DFT results

We ran LAK on ordered Si0.5Ge0.5 [Pmma, orthorhombic] (-1% biaxial strain parallel to (001)) and found that its energy relative to the unstrained cell is 2.348 meV/atom and its mean in-plane stress, positive in tension is -1.715 GPa.
We ran revPBE on NaYSe2 [R-3m, rhombohedral] (-0.8% biaxial strain parallel to (0001)) and found that its energy relative to the unstrained cell is 1.014 meV/atom and its mean in-plane stress, positive in tension is -0.745 GPa.
When B2 RuGa [Pm-3m, cubic] (+1% biaxial strain parallel to (110)) is calculated with PET-MAD-S 1.6 (machine-learned potential), the energy relative to the unstrained cell is 2.479 meV/atom and the mean in-plane stress, positive in tension is 2.854 GPa.
We ran PET-OMat-S (machine-learned potential) on AlB2N3 [I-4m2, tetragonal] (-1% biaxial strain parallel to (100)) and found that its energy relative to the unstrained cell is 3.648 meV/atom and its mean in-plane stress, positive in tension is -7.926 GPa.
When wurtzite GeC [P63mc] (+2% biaxial strain in the (0001) plane, other dimensions held) is calculated with DFT-PBEsol, the energy relative to the unstrained cell is 13.52 meV/atom and the mean in-plane stress, positive in tension is 9.352 GPa.
We ran PW91 on AlBNP [P3m1, trigonal] (+2.4% biaxial strain parallel to (0001)) and found that its energy relative to the unstrained cell is 16.58 meV/atom and its mean in-plane stress, positive in tension is 8.950 GPa.
We ran DFT-r2SCAN on Mg3Sb2 [P-3m1, trigonal] (-1.5% [11-20] uniaxial strain) and found that its energy relative to the unstrained cell is 1.022 meV/atom and its uniaxial stress, positive in tension is -0.855 GPa.
We ran PET-OMAD-S (machine-learned potential) on AlBNAs [R3m] (+2.4% biaxial strain in the (10-10) plane) and found that its energy relative to the unstrained cell is 14.33 meV/atom and its mean in-plane stress, positive in tension is 7.481 GPa.